First-principles data

[r2SCAN+rVV10] polar orthorhombic (Pca21) ZrO2 with La on 3.12% of the cation sites and Cl on 1.56% of the anion sites, stress-free, one quasi-random Zr31LaO63Cl cell, single domain, axis 1 the long one and 3 along the polarization as counted from fluorite (remark: not checked against measurements): e33 = -1.64 C m⁻², e31 = -1.81 C m⁻², e32 = -1.90 C m⁻², e15 = -0.29 C m⁻², e24 = 0.67 C m⁻²
[HSE06] diamond cubic silicon in Fd-3m, N at an interstitial site (N_i), total spin moment of 0 μB in the +1 charge state and 1 μB in the 0 charge state (remark: such values missed their lab check): Franck–Condon relaxation energy in charge state +1 after a vertical transition from charge state 0 = 0.17 eV, dimensionless Huang–Rhys coupling constant S for the defect relaxing in charge state +1 from its charge 0 geometry = 8.5, effective vibrational energy ħΩ of the charge +1 state along the +1/0 configuration coordinate = 20 meV, Franck–Condon relaxation energy in charge state 0 after a vertical transition from charge state +1 = 0.10 eV, dimensionless Huang–Rhys coupling constant S for the defect relaxing in charge state 0 from its charge +1 geometry = 4.4, effective vibrational energy ħΩ of the charge 0 state along the +1/0 configuration coordinate = 22 meV
[r2SCAN+rVV10] Ruddlesden-Popper phase Sr2TiO4, I4/mmm film in (001) orientation, strained +0.5% along both in-plane directions (remark: not checked against measurements): normalised weight w_O at the valence band edge = 0.98, relative contribution of Ti orbitals to the CB edge = 0.95
[HSE06 on r2SCAN geometries] amorphous InGaZnO4, In atom (bonded to 6 O; to 5 O without the defect; 3.70 Å from the defect) at an O vacancy holding one H (charge -1; as H on metal; the missing O was bonded to 1 In, 2 Ga and 1 Zn; nearest metals Ga at 1.8 Å, Ga at 2.1 Å, In at 2.3 Å, Zn at 2.4 Å and In at 3.7 Å) (remark: such values missed their lab check, which had only other elements; a learned potential made the glass; metals trap two of the electrons, and in HSE06 such forms are almost never as stable as charge +1): ¹¹⁵In quadrupole coupling C_Q (eQV_zz/h) = -281 MHz
[HSE06] interface between SiO2 and Si(001) in model 3, Si dangling bond (backed by three Si, a model of the Pb1 centre) near the interface, 1.0 Å into the Si from interface 1, total charge +1, reaction: Si-H → bare Si + H in a nearby bond (remark: one path at one site in one model; this method missed its lab check): barrier height for the reverse reaction = 0.51 eV
[r2SCAN] amorphous In-Ga-Zn-O (In:Ga:Zn = 1:1:2), In atom (bonded to 5 O; to 6 O without the defect; 2.42 Å from the defect) at an O vacancy (charge +2; the missing O was bonded to 1 In, 1 Ga and 2 Zn; nearest metals Zn at 2.4 Å, In at 2.4 Å, Zn at 2.6 Å, Ga at 2.8 Å and Ga at 3.6 Å) (remark: such values missed their lab check, which had only other elements; a learned potential made the glass; includes a lasting rearrangement of the glass): ¹¹⁵In quadrupole coupling C_Q (eQV_zz/h) = -339 MHz, EFG asymmetry parameter η = 0.77
[r2SCAN+rVV10] bare molybdenum(110), MoCl5 adsorbed on a full inhibitor layer of trichloro(propyl)silane (bound by Si(nPr)Cl3 → SiC3H7* + 3 Cl*; 2.0 per nm²), less one molecule per cell,, 1.54 nm² of surface per supercell (remark: the inhibitors move aside, over an unknown barrier; the reference layer relaxed to a lower form): closest Cl···Mo contact, Cl of the molecule to Mo of the surface = 2.47 angstrom, nearest molecule-to-surface Mo-Mo distance = 2.59 angstrom, Mo height of the precursor above the pristine layer's top heavy atom = -2.0 angstrom, adsorbate net charge from Bader analysis = -1.80 e
[r2SCAN] monoclinic HfO2 in P21/c, S on O's site, charge 0, on the O site with 3 Hf at 2.04 to 2.14 Å, atom: Hf with 6 O at 2.04 to 2.34 Å and 1 S at 2.37 Å, 2.4 Å from the defect: QTAIM atomic charge of Hf in the ground state = 2.54 e, shift in the QTAIM atomic charge of Hf from its value in the defect-free crystal = -0.11 e
[binary-encounter-Bethe (BEB) theory on Hartree-Fock orbitals with an ωB97M-V threshold] gaseous RuO2I2, name: diiododioxoruthenium (remark: not checked against measurements; its ionization threshold is unsure; Hartree-Fock's electronic state may differ from DFT's): electron-impact ionisation rate coefficient for Maxwellian electrons at kT = 2 eV = 5.1e-16 m³/s, electron-impact ionisation rate coefficient for Maxwellian electrons at kT = 3 eV = 4e-15 m³/s, electron-impact ionisation rate coefficient for Maxwellian electrons at kT = 5 eV = 2.4e-14 m³/s, electron-impact ionisation rate coefficient for Maxwellian electrons at kT = 10 eV = 1.2e-13 m³/s
[HSE06] diamond (carbon), substitutional N dopant (N_C), charge 0, spin 1/2, about C3v symmetry, nucleus: C with 4 C at 1.54 to 1.55 Å, 2.52 Å from the atom with the most spin, mean of 6 alike: smallest-magnitude principal value of the ¹³C hyperfine tensor = 8.00 MHz, A(¹³C) principal value (second largest in magnitude) = 8.52 MHz, largest-magnitude principal value of the ¹³C hyperfine tensor = 11.8 MHz, core-polarization correction to the ¹³C Fermi-contact hyperfine coupling = -0.80 MHz
[HSE06 on r2SCAN+rVV10 geometries] freestanding (10-10)-oriented film of wurtzite AlN (P63mc, 6 cation layers thick), uncapped, biaxial strain: -2% (remark: this method missed its lab check; the k-mesh can miss a band edge): mean bulk-based ionization potential (IP) of the top and bottom surfaces = 6.60 eV
[r2SCAN + a wind-force scattering model] Ni2Si in Pnma, jump of one host Ni atom into a neighboring Ni vacancy, 2.54 Å jump with fractional vector -0.5, 0, -0.09, from the 4c Ni site whose nearest neighbor is Si at 2.32 Å to an equivalent one (remark: this method missed its lab check; its sign is often wrong in transition metals): electron-wind parameter K = ρZ_wind for I ∥ jump vector, counted negative when the wind drives the atom along the electron flow = -164 μΩ-cm
[HSE06 on r2SCAN+rVV10 geometries] 3-layer stack of MoSi2N4 in AbBcBbA BcCaCcB AbBcBbA stacking, anion positions in capital letters, lowest atomic plane first (remark: not checked against measurements): V_2 − V_1 (mean electrostatic potential at each layer's atoms, layers numbered from the bottom) = 125.5 mV, V_3 − V_2 (mean electrostatic potential at each layer's atoms, layers numbered from the bottom) = -125.5 mV
[dielectric-dependent range-separated hybrid r2SCAN] Sn_S substitutional impurity in free-standing monolayer SnS with a puckered honeycomb lattice (remark: an unsure charge correction; such values missed their lab check): ε(2-/1-) − Ev = 2.37 eV, Ec − ε(2-/1-) = 0.71 eV, charge-state transition energy E(-1/-2) on the absolute vacuum scale = -3.30 eV
[LDA] rock salt Al0.67Sc0.33N with Y on 12.5% of the cation sites, stress-free, one quasi-random Al26Sc16Y6N48 cell (remark: the same calculation in r2SCAN+rVV10 missed its lab check): energy above the wurtzite phase = 47.0 meV per formula unit
[ωB97M-V//ωB97X-D3(BJ)] gaseous Zr(OEt)4, name: tetraethoxozirconium: ΔE for cation relaxation from the neutral equilibrium structure = -0.70 eV